{"compound": "Ru(0001) slab with a CH3 adsorbate layer", "system": "slab cell with a surface area of 1.02 nm²", "method": "optB88-vdW//rev-vdW-DF2", "mean adsorption energy per adsorbate at 1.0 per nm² (negative values mean binding) [eV]": -2.33, "mean adsorption energy per adsorbate at 2.9 per nm² (negative values mean binding) [eV]": -2.30, "mean adsorption energy per adsorbate at 3.9 per nm² (negative values mean binding) [eV]": -2.28, "mean adsorption energy per adsorbate at 5.9 per nm² (negative values mean binding) [eV]": -2.19, "mean adsorption energy per adsorbate at 6.9 per nm² (negative values mean binding) [eV]": -2.18, "mean adsorption energy per adsorbate at 7.9 per nm² (negative values mean binding) [eV]": -2.17}